formula & space group & system & method & remark & result \\
\hline
MoCl₅ on Si(100)(2×1) with a single OH and a single H on each dimer, the OH groups aligned on one side of the row & - & coverage 0.85 per nm², intact & r2SCAN+rVV10 & the gap nearly closes, so it's sensitive to the cell and method & d_min(Mo_ads-O_surf) 2.16 Å; shortest O-H···Cl hydrogen bond length, from surface H to acceptor Cl 2.33 Å; maximum change in Mo–Cl bond length upon adsorption 0.155 Å \\
α-quartz SiO2 & P3221 & interstitial H next to interstitial O, charge -1, C1 symmetry, atom: the defect's H, with 1 O as neighbours & r2SCAN meta-GGA & - & highest single-atom vibrational wavenumber with all other atoms frozen 3737 cm-1; single-atom vibrational frequency along the axis of intermediate stiffness with all other atoms frozen 1011 cm-1; ν̃_E (softest axis, all other atoms fixed) 553 cm-1 \\
the reaction Ru(C6H6)(chd)(g) + 5 CH3CH2OH(g) → Ru(s) + 5 CH3CHO(g) + 6 C2H4(g) & - & chd: 1,3-cyclohexadiene & rev-vdW-DF2 & this method missed its lab check, putting depositions too far uphill & electronic contribution to the reaction energy 4.77 eV; reaction free energy at 200 °C with each gas at 1 bar -0.26 eV; reaction free energy at 300 °C with each gas at 1 bar -1.15 eV; reaction free energy at 400 °C with each gas at 1 bar -2.04 eV \\
OsO₂ + O⁺ + 2e⁻ channel in the electron ionization of gas-phase OsO₃ & - & - & CCSD(T)//ωB97X-D3(BJ) & not checked against measurements; a large triples correction & thermochemical threshold at 0 K 19.71 eV \\
InGaZnO₄ in the amorphous state & - & O atom (neighbours Ga at 1.90 Å (which has 3 O), Zn at 2.03 Å (4 O), In at 2.18 Å (6 O), In at 2.64 Å (6 O); 2.86 Å from the defect) at an O vacancy (charge +1; the missing O was bonded to 1 Ga and 2 Zn; nearest metals Ga at 1.7 Å, Zn at 2.1 Å, Zn at 2.4 Å, Ga at 3.2 Å and Ga at 3.4 Å) & r2SCAN meta-GGA & not checked against measurements; a learned potential made the glass; it may ionize in a larger cell; this form is never the stable one in HSE06 & ¹⁷O isotropic hyperfine coupling constant -94.0 MHz; ¹⁷O HFC tensor principal value of least magnitude -86.0 MHz; ¹⁷O hyperfine tensor eigenvalue of second-largest magnitude -86.0 MHz; principal ¹⁷O hyperfine coupling constant of largest magnitude -111 MHz \\
dissociation of adsorbed BHOC(CH₃)(CHC(CH₃)(O)) into acac* and BH* on Ir(211) & - & acac: acetylacetonate & rev-vdW-DF2 & - & B–O distance in the transition state, breaking bond 1.94 Å; ν‡ (magnitude of the imaginary frequency, fixed slab) 310 cm-1; q_Bader(ads) at the TS -0.15 e; zero-point vibrational energy correction to the forward reaction barrier -0.06 eV \\
amorphous In-Ga oxide (In:Ga = 1:5) & - & Ga atom (neighbours O at 1.91, 1.92, 1.95, 2.02 and 2.06 Å; nearest metal Ga at 2.96 Å; 5.12 Å from the defect) at an O vacancy (charge +1; the missing O was bonded to 4 Ga; nearest metals Ga at 1.9 Å, Ga at 2.2 Å, Ga at 2.3 Å, Ga at 2.4 Å and Ga at 3.5 Å) & LAK on r2SCAN geometries & a learned potential made the glass; it may ionize in a larger cell; this form is never the stable one in HSE06 & integrated s spin density within the atom's PAW sphere 0.006 electrons; n_p↑ − n_p↓ within the atomic PAW sphere 0.003 electrons; d component of the site-projected spin magnetisation (PAW sphere) 0.001 electrons \\
amorphous HfO₂ with 6.7 OH/nm² & - & reaction O-H* + HfCl4 → O-HfCl3* + HCl at a full inhibitor layer of trimethoxy(propyl)silane (bound by Si(nPr)(OMe)3 + H* → SiC5H13O2* + CH4O; 2.5 per nm²), 1.19 nm² cell & HSE06-D3(BJ)//r2SCAN+rVV10 & not checked against measurements; one patch of a glass that a learned potential made & overall reaction energy, separated reactants to separated products 0.07 eV \\